Calculated properties

Formula  Space group  System  Functional  Remark  Result
Ca3Sb2  Pnma, no. 62  -  r2SCAN and r2SCAN+rVV10  -  highest polar longitudinal frequency 227 cm-1
Ag2MgSiTe4  I-42m, no. 121  holes  r2SCAN + spin-orbit coupling  The undoped crystal's own electrons and holes change the coefficient by 10 μV/K or more up to 10¹⁸ per cm³ at 900 K, and the second set's often at heavier doping and lower temperature too. Those values hang on the gap, and on giving electrons and holes the same relaxation time. r2SCAN usually makes a gap too narrow. HSE06 gives these bands a gap of 1.22 eV  Seebeck coefficient at 300 K (doping 1e+18 per cm³) 396 μV/K; Seebeck coefficient at 300 K (doping 1e+19 per cm³) 223 μV/K; Seebeck coefficient at 300 K (doping 1e+20 per cm³) 116 μV/K; Seebeck coefficient at 300 K (doping 1e+21 per cm³) 56 μV/K
Bi2In2Se5  P-3m1, no. 164  holes  r2SCAN + spin-orbit coupling  The undoped crystal's own electrons and holes change the coefficient by 10 μV/K or more up to 10²⁰ per cm³ at 300 K, up to 10²¹ at 600 K and up to 10²¹ at 900 K, and the second set's often at heavier doping and lower temperature too. Those values, of which some even have their sign reversed, hang on the overlap, and on giving electrons and holes the same relaxation time. r2SCAN can close a real gap. HSE06 gives these bands no gap  highest power factor over relaxation time (300 K) 3.0 ×10¹⁰ W/(m K² s); highest power factor over relaxation time (600 K) 5.0 ×10¹⁰ W/(m K² s); highest power factor over relaxation time (900 K) 3.4 ×10¹⁰ W/(m K² s)
Cd2SnO4  Pbam  -  r2SCAN + spin-orbit coupling  The undoped crystal's own electrons and holes change the coefficient by 10 μV/K or more up to 10¹⁸ per cm³ at 900 K, and the second set's often at heavier doping and lower temperature too. Those values hang on the gap, and on giving electrons and holes the same relaxation time. r2SCAN usually makes a gap too narrow. HSE06 gives these bands a gap of 2.05 eV  undoped carriers of each sign (900 K) 1.2e+17 per cm³
Mn2NbO9Sr3  P-3m1, no. 164  -  HSE06  -  electronic permittivity 7.80; refractive index 2.79; birefringence 0.050; reflectance below the gap 0.223; electronic polarisability 29.7 Å³ per formula unit
Li8Nb7O24Ta  R3, no. 146  -  r²SCAN  -  strongest Raman line 626 cm-1; strongest Raman line percent of area 20; strongest Raman line efficiency 1100 ×10⁻⁹ per cm per sr; total Raman efficiency 5400 ×10⁻⁹ per cm per sr; mean electronic permittivity 4.88
ZnAlON  Pca21  -  r²SCAN  -  strongest Raman line 907 cm-1; strongest Raman line percent of area 27; strongest Raman line efficiency 150 ×10⁻⁹ per cm per sr; total Raman efficiency 570 ×10⁻⁹ per cm per sr; mean electronic permittivity 4.23
GaLaSe2  Cm, no. 8  T = 300 K  r2SCAN+rVV10  -  median free path (heat carriers) 31 nm; median speed (heat carriers) 2.2 km/s; median lifetime (heat carriers) 13 ps